Calculated properties

Crystal & Space group & System & Theory & Calculated Eg [eV] \\
\hline
BiSbSeTe₂ & Cm & atomically thin sheet, 1 ML & HISS & 1.2 \\